## SnInPd4La2 (space group P-3m1, trigonal)
r²SCAN results
shear modulus μ: 32.4 GPa
Young's modulus (Y): 86.7 GPa
Poisson's coefficient ν: 0.34
crystal density: 8.80 g/cm^3
hydrostatic bulk modulus: 88.2 GPa
elastic anisotropy index Aᵁ: 0.08

## AlPt3Ti (space group C2/c, monoclinic)
r²SCAN results
shear modulus μ: 69.9 GPa
Young's modulus (Y): 190 GPa
Poisson's coefficient ν: 0.36
crystal density: 14.6 g/cm^3
hydrostatic bulk modulus: 219 GPa
elastic anisotropy index Aᵁ: 1.2

## Au2Pd7 (space group P-31m, trigonal)
r²SCAN results
shear modulus μ: 49.9 GPa
Young's modulus (Y): 137 GPa
Poisson's coefficient ν: 0.37
crystal density: 13.5 g/cm^3
hydrostatic bulk modulus: 177 GPa
elastic anisotropy index Aᵁ: 1.1

## Ti5CoSb2 (space group I4/mcm)
r²SCAN results
shear modulus μ: 57.3 GPa
Young's modulus (Y): 148 GPa
Poisson's coefficient ν: 0.29
crystal density: 6.50 g/cm^3
hydrostatic bulk modulus: 117 GPa
elastic anisotropy index Aᵁ: 0.42

## Zr6RuPt (space group I4/mmm)
r²SCAN results
shear modulus μ: 44.5 GPa
Young's modulus (Y): 119 GPa
Poisson's coefficient ν: 0.34
crystal density: 8.57 g/cm^3
hydrostatic bulk modulus: 121 GPa
elastic anisotropy index Aᵁ: 0.53

## Co3Nb2MgSb3 (space group Cc, monoclinic)
r²SCAN results
shear modulus μ: 85.8 GPa
Young's modulus (Y): 215 GPa
Poisson's coefficient ν: 0.25
crystal density: 7.95 g/cm^3
hydrostatic bulk modulus: 146 GPa
elastic anisotropy index Aᵁ: 0.08

## VZr4N4 (space group I4/m, tetragonal)
r²SCAN results
shear modulus μ: 132 GPa
Young's modulus (Y): 324 GPa
Poisson's coefficient ν: 0.23
crystal density: 6.84 g/cm^3
hydrostatic bulk modulus: 198 GPa
elastic anisotropy index Aᵁ: 0.16

## Ni3CuN (space group Pm-3m)
r²SCAN results
shear modulus μ: 80.8 GPa
Young's modulus (Y): 216 GPa
Poisson's coefficient ν: 0.34
crystal density: 8.30 g/cm^3
hydrostatic bulk modulus: 219 GPa
elastic anisotropy index Aᵁ: 0.60